Calculated properties

C diffusion along the coincidence interface of Rh(111) with Al-terminated α-Al2O3(0001), matched at 3:1 surface cells, rotated by 30°, Al2O3 strained by -2.2% and -2.2%
functional: RPBE
remark: the same calculation in r2SCAN missed its lab check; an idealized interface; the cell's two interfaces act on each other across the thin layer
migration activation energy Em of the C interstitial along [-101]: 1.22 eV
migration activation energy Em of the C interstitial along [1-21]: 1.22 eV

TiN(111) surface with a full O monolayer at bulk-continuation N sites, one in three O present as O-H, reaction Mo(cht)(CO)3 → Mo(cht)(CO)2* + CO (Mo(cht)(CO)3 = tricarbonyl(cycloheptatriene)molybdenum), 0.93 nm² cell
functional: RPBE//r2SCAN+rVV10
remark: r2SCAN+rVV10 missed its lab check on barriers; a higher saddle may lie on the way
barrier height measured from the adsorbed state: 2.33 eV
apparent barrier (transition state vs. separated reactants): 2.55 eV

non-crystalline SiO₂ with free OH at an areal density of 1.4 nm⁻², etch step (*O)3Si(OH) + HCl(g) → (*O)3SiCl + H2O(g) (HCl replacing OH), at the Si that starts bonded to O at 1.62, O at 1.63, O at 1.65 and O at 1.66 Å, whose 1.62 Å bond breaks, 1.45 nm² cell
functional: r2SCAN+rVV10
remark: not checked against measurements; one patch of a glass that a learned potential made; one site of one small amorphous model; the surface is metastable, as it has a lower form
reactant adsorption energy (negative if bound): -0.38 eV
reaction energy from separated reactants to separated products: 0.15 eV
ΔE (separated reactants → adsorbed products): -0.08 eV
desorption energy E_des of the volatile product: 0.23 eV

Si0.5Ge0.5(100)-(2×1), with one H on each dimer atom, O atom (in CH3O2; bonded to C, and to Si of the surface) of reacted HCOOH (turned into CH3O2 (with H from the slab, on Si)), coverage 0.82 per nm²
functional: r2SCAN ΔSCF on r2SCAN+rVV10 geometries
remark: not checked against measurements; one random arrangement of the alloy; other products may be lower
O 1s core-level shift with respect to C-bound O in gaseous HCOOH: -2.55 eV
initial-state term of ΔEB(O 1s) relative to O attached to C in HCOOH gas: 0.21 eV
electronic relaxation part of the oxygen 1s XPS shift, referenced to O attached to C in HCOOH vapour: -2.76 eV